Calculated properties

HSE06 hybrid DFT predicts that Ru₂Mn (No. 164) (remark: not the ground state; doubtful: it includes the strain energy of another functional's geometry) has a formation energy of 0.30 eV per atom.